DFT results

fluorite calcium fluoride, interstitial Ru atom; r²SCAN with HSE06 band edges (remark: a lower state may be missing; an unsure finite-size correction; such peaks were too low in GaN); photoluminescence peak energy for radiative recombination of a conduction-band electron with the defect in charge state +2: 3.29 eV
aluminum [Fm-3m, no. 225], freestanding 0.42-nm-thick (110)-oriented thin film, thickness of 3 atomic planes; PBEsol on rescaled r²SCAN geometries (remark: this method missed its lab check on elements' work functions); electron work function: 4.27 eV
amorphous In-Ga-Zn-O (In:Ga:Zn = 2:3:1), In atom (bonded to 5 O; 2.82 Å from the defect) at interstitial H (charge +1; as a hydroxyl; nearest metals Ga at 2.4 Å, Zn at 2.8 Å, In at 2.8 Å, In at 3.4 Å and In at 3.5 Å); r2SCAN (remark: such values missed their lab check, which had only other elements; a learned potential made the glass); ¹¹⁵In C_Q: 175 MHz; asymmetry η_Q of the quadrupole coupling tensor: 0.35
slab model of the orthorhombic Pca21 ZrO2 (011) surface (free-standing, 5 cation layers), bulk polarization along c, pristine surfaces; r²SCAN+rVV10 (remark: this method missed its lab check; it may have no barrier to the lower form; only metastable); percentage change from bulk in the separation of cation layers 1 and 2 (labelled from the positively polarised face): -22.4 %; percentage change from bulk in the separation of cation layers 2 and 3 (labelled from the positively polarised face): 10.3 %; percentage change from bulk in the separation of cation layers 3 and 4 (labelled from the positively polarised face): 5.0 %; percentage change from bulk in the separation of cation layers 4 and 5 (labelled from the positively polarised face): -13.5 %
bare Cu(111) surface, one impact of a neutral 5 eV Cl atom, perpendicular incidence, nominal impact point 0.1 Å from the topmost Cu, incidence axis 0.10 Å from Cu in the top layer and 1.36 Å from Cu 2.1 Å below that layer, T_s = 0 K, evaluated at the projectile's force maximum; PBEsol on r²SCAN geometries (remark: not checked against measurements; one trajectory, not a mean); system potential energy measured from that of the unperturbed target and the free projectile: 2.25 eV
ZrCu2P2 [P-3m1], r2SCAN structure; r²SCAN+SOC + Boltzmann transport with a constant mean free path (remark: the same calculation in r2SCAN missed its lab check; the mean Hall coefficient's sign depends on the scattering that is assumed); normal Hall coefficient at 295 K (low field along a, negative for n-type conduction): -8.83 ×10⁻¹⁰ m³/C; low-field ordinary Hall coeff. (295 K, B ∥ c, n-type negative): 14.2 ×10⁻¹⁰ m³/C; orientationally averaged weak-field ordinary Hall coefficient at 295 K: -1.16 ×10⁻¹⁰ m³/C
La-doped m-ZrO2 (P21/c), 12.5 cat% La, with 3.12% compensating O vacancies, 0% biaxial strain relative to the polar phase's (001) plane, lowest-energy orientation for this phase, one Zr28La4O62 SQS cell; r²SCAN+rVV10 (remark: not checked against measurements); mean strain-clamped static permittivity, electronic plus ionic: 20.7; strain-clamped static relative permittivity normal to the film, longest cell axis out of plane and unique twofold axis in plane: 18.1; direction-averaged optical permittivity: 4.79; smallest principal component of the clamped static dielectric tensor: 18.0; middle eigenvalue of the static dielectric tensor at fixed strain: 21.4; largest principal static relative permittivity ε^S: 22.7
Si2N2O [Cmc21], Cu on Si's site, charge +1, spin 2, about C1 symmetry, nucleus: Cu with 1 O at 1.78 Å and 3 N at 1.85 to 1.97 Å, part of the defect and with the most spin; HSE06 (remark: transition-metal guests' couplings missed their lab check; the orbital term is left out, and may be large); axial hyperfine parameter b of copper-63 (A∥ = a_iso + 2b): -43.9 MHz